First-principles data

With r²SCAN, we obtain for a (111) film of Ag (about 10 Å thick, with Al for the outermost Ag) a density of states within about 0.2 eV of the Fermi level of 0.356 states/eV per atom. With GGA-PBE, we obtain for the (110) surface of cubic Na<sub>2</sub>CdSi (sodium cadmium silicide) (F-43m) (12.3 Å film) (remark: doubtful) a density of states within about 0.2 eV of the Fermi level of 0.072 states/eV per atom. With GGA-PBE, we obtain for the orthorhombic BaGeScSi (010) surface (Amm2) (8.5 Å film) a density of states within about 0.2 eV of the Fermi level of 0.942 states/eV per atom. Calculations on the pyrite-type NiS<sub>2</sub> (001) surface (Pa-3) (11.0 Å film) with LDA yield a density of states within about 0.2 eV of the Fermi level of 0.670 states/eV per atom. Calculations on the cubic intermetallic Ti<sub>2</sub>MoAl (110) surface (Fm-3m) (8.9 Å film) with GGA-PBEsol yield a density of states within about 0.2 eV of the Fermi level of 1.022 states/eV per atom. Calculations on the fluorite-type AuGa<sub>2</sub> (111) surface (10.5 Å film) with GGA-PBEsol yield a density of states within about 0.2 eV of the Fermi level of 0.439 states/eV per atom. With rVV10, we obtain for a sheet of monoclinic ordered PbSnS<sub>1.5</sub>Se<sub>1.5</sub> (C2/m) (2 layers) (remark: doubtful: the average over energy may be far from the value at the Fermi level itself, and can even change the other way) a density of states within about 0.2 eV of the Fermi level of 0.515 states/eV per atom. With WC, we obtain for the (100) surface of TiPdSi2 (Pmn21) (3.9 Å film) a density of states within about 0.2 eV of the Fermi level of 0.675 states/eV per atom. Calculations on hexagonal LuTe (lutetium telluride) (P6<sub>3</sub>/mmc) with GGA-PBEsol yield a density of states within about 0.2 eV of the Fermi level of 0.788 states/eV per atom and a mean Fermi velocity of 4.047 10⁵ m/s. With GGA-PBE, we obtain for the (001) surface of TaSi2 (I4/mmm) (12.2 Å film) a density of states within about 0.2 eV of the Fermi level of 0.327 states/eV per atom. With LDA, we obtain for a (10-10) film of PtTe<sub>2</sub> (platinum telluride) (about 14 Å thick, with S for the outermost Te) (remark: doubtful) a density of states within about 0.2 eV of the Fermi level of 0.494 states/eV per atom. With PW91, we obtain for the (010) surface of monoclinic AgS (silver sulfide) (C2/c) (6.4 Å film) a density of states within about 0.2 eV of the Fermi level of 1.009 states/eV per atom. Calculations on the CrB-type BaPb (001) surface (7.2 Å film) with GGA-PBEsol yield a density of states within about 0.2 eV of the Fermi level of 0.968 states/eV per atom. With GGA-PBEsol, we obtain for a (100) film of RuB<sub>2</sub> (ruthenium boride) (about 7 Å thick) a density of states within about 0.2 eV of the Fermi level of 0.295 states/eV per atom. Calculations on hexagonal HfWN<sub>2</sub> (hafnium tungsten nitride) (P-6m2) with vdW-DF-cx yield a density of states within about 0.2 eV of the Fermi level of 0.181 states/eV per atom and a mean Fermi velocity of 2.784 10⁵ m/s. With PBEsol+D3, we obtain for Ga2NP (P3m1) a density of states within about 0.2 eV of the Fermi level of 0.082 states/eV per atom.